First-principles data

Cd2SSe (space group P3m1), +3% biaxial strain in the (11-20) plane, other dimensions held / Stillinger-Weber (force field) / frequency of the lowest Γ-point optical mode (negative values denote imaginary frequencies) 81.58 cm-1
Ca2BaF6 (space group P-3m1), -0.8% biaxial strain in the (0001) plane / AM05 / computed E_g^dir 6.991 eV
Nb3CrN4 (space group Imm2), -1.5% biaxial strain in the (010) plane / CHGNet 0.3.0 (machine-learned potential) / volume 10.3 A^3/atom
B6N5As (space group P-62m) / HSE06@PBE / computed E_g^dir 1.560 eV
Pt3FeCo4 (space group I4/mmm) / DFT-PBEsol / total magnetic moment per atom 1.35 μB/atom
Sn3SiO8 (space group C2/m) / DFT-PBEsol / computed E_g^dir 1.271 eV
TiPbO3 (space group Pm-3m), on the lattice of PbZrO3 / DFT (r2SCAN) (remark: doubtful) / hole effective mass (harmonic mean over directions) 1.723 m_0
Al4Ga4NP7 (space group Cm) / HSE06@PBE / computed E_g^dir 0.916 eV
zincblende ZnSe (space group F-43m), +3% biaxial strain in the (111) plane, other dimensions held / TASK / computed E_g^dir 2.355 eV [measured: ZnSe (F-43m): band gap = 2.7 eV (p-type)]
Si3Ge5 (space group Cm), +1% biaxial strain in the (001) plane / DFT (r2SCAN) / strain-induced change in total energy 2.168 meV atom⁻¹ / average in-plane stress (tensile positive) 1.704 GPa
VCu2KSe4 (space group Ama2), -3% biaxial strain in the (100) plane, other dimensions held / DFT-PBE / electron effective mass m* 2.53 m_0
MoNb (space group I41/amd) / rev-vdW-DF2 / DOS within ~0.4 eV of E_F 0.649 states/eV per atom
Cd6Se5Te (space group Cm), +0.8% biaxial strain in the (100) plane / PET-MAD-S 1.6 (machine-learned potential) / strain-induced change in total energy 0.810 meV atom⁻¹ / average in-plane stress (tensile positive) 0.526 GPa
omega-phase Nb / DFT-PBEsol / average electron speed at the Fermi level 4.659 10⁵ m/s
Ge3Si2C (space group Imm2) / DFT (LDA) / DOS within ~0.2 eV of E_F 0.064 states/eV per atom
LiScSTe (space group Pmm2) / r2SCAN0 (remark: doubtful: the step to a band edge, which was taken from another method's bands, may not hold here) / computed E_g^dir 1.713 eV
Ga3Ni2 (space group P-3m1) / DFT-PBEsol / DOS within ~0.2 eV of E_F 0.286 states/eV per atom
BiAuNi2 (space group Fm-3m) / MACE-MPA-0 (machine-learned potential) / isotropic shear modulus μ (Hill approximation) 16.67 GPa / Hill Young's modulus E_H 47.57 GPa / single-crystal elastic constant C11 121.2 GPa / single-crystal elastic constant C12 102.1 GPa / single-crystal elastic constant C44 24.21 GPa / polycrystalline Poisson's ratio ν (Hill average) 0.427
GeSi3C3Sn (space group P3m1), +1.2% biaxial strain in the (11-20) plane / DFT-PBE / DOS within ~0.2 eV of E_F 0.150 states/eV per atom / strain-induced change in total energy 3.784 meV atom⁻¹ / average in-plane stress (tensile positive) 3.565 GPa
Fe2Ag6Na8O9 (space group P-3) / DFT (r2SCAN) / maximum local spin moment 3.920 μB
Cr4NiMgO8 (space group F-43m) / DFT-PBEsol / volume 10.2 A^3/atom
double perovskite OsMgBa2O6, at 3 GPa / MACE-MPA-0 (machine-learned potential) / volume 13.4 A^3/atom
ZnPbTe2 (space group P3m1) / DFT (r2SCAN) (remark: doubtful: it includes the strain energy of another functional's geometry) / heat of formation -0.40 eV atom⁻¹
CoTe (space group P63/mmc) / SevenNet-l3i5 (machine-learned potential) / volume 17.5 A^3/atom